With r²SCAN+D3(BJ), we obtain for Li2ClBr in P-4m2 (at 2 GPa) a volume of 21 Å³/atom. With hybrid DFT (HSE06), we obtain for ScTa2Fe3 in P4/mmm a computed band gap of 0.0 eV. Calculations on Ba3Lu4O9 in R3 with r²SCAN+D3(BJ)-ATM yield a mean electronic relative permittivity of 4.011, a long-wavelength refractive index (mean over directions) of 2.003 and a birefringence (extraordinary less ordinary index) of 0.035. With DFT (r2SCAN), we obtain for InGaAlAs$_{3}$ in P3m1, no. 156 a mean electron effective mass of 0.06 m_e.